MoSi5Sn6 in P3m1; HISS; atomic volume: 27.4 A^3/atom
InZrY in I4mm; MACE-MPA-0 (machine-learned potential); atomic volume: 25.5 A^3/atom